First-principles data

Q: What does r2SCAN give for the 197Au Mössbauer spectrum of AuPt2Sr3 (Cmmm)?
A: The quadrupole splitting (Au) is 0.22 mm/s, the field gradient Vzz (Au) is 1.99 ×10²¹ V/m² and the field gradient's asymmetry (Au) is 0.50.

Q: What does r2SCAN give for the 193Ir Mössbauer spectrum of Ba2GeIr3O12 (R-3m)?
A: The quadrupole splitting (Ir) is -3.78 mm/s, the field gradient Vzz (Ir) is -24.5 ×10²¹ V/m² and the field gradient's asymmetry (Ir) is 0.12.

Q: What does r2SCAN give for the 193Ir Mössbauer spectrum of LaIrCuIn5 (Imm2)?
A: The quadrupole splitting (Ir) is -0.26 mm/s, the field gradient Vzz (Ir) is -1.56 ×10²¹ V/m² and the field gradient's asymmetry (Ir) is 0.80.

Q: What does r2SCAN give for the 193Ir Mössbauer spectrum of CsPaIrO6 (Imma)?
A: The quadrupole splitting (Ir) is 1.85 mm/s, the field gradient Vzz (Ir) is 11.9 ×10²¹ V/m² and the field gradient's asymmetry (Ir) is 0.20.

Q: What does r2SCAN give for the 193Ir Mössbauer spectrum of SrIrO3 (C2/c)?
A: The quadrupole splitting (Ir) is 1.12 mm/s, the field gradient Vzz (Ir) is 7.19 ×10²¹ V/m² and the field gradient's asymmetry (Ir) is 0.19.

Q: What does r²SCAN+rVV10 give for the 193Ir Mössbauer spectrum of IrPd3Te8 (C2/m)?
A: The quadrupole splitting (Ir) is 1.39 mm/s, the field gradient Vzz (Ir) is 8.88 ×10²¹ V/m² and the field gradient's asymmetry (Ir) is 0.32.

Task: estimate the r2SCAN result for the 193Ir Mössbauer spectrum of IrCu2Zn6 (P-3m1).
Answer: quadrupole splitting (Ir) -1.54 mm/s, field gradient Vzz (Ir) -9.98 ×10²¹ V/m² and field gradient's asymmetry (Ir) 0.00

Task: estimate the r2SCAN result for the 197Au Mössbauer spectrum of AuCa2Ge (P4/mmm).
Answer: quadrupole splitting (Au) -0.45 mm/s, field gradient Vzz (Au) -4.23 ×10²¹ V/m² and field gradient's asymmetry (Au) 0.00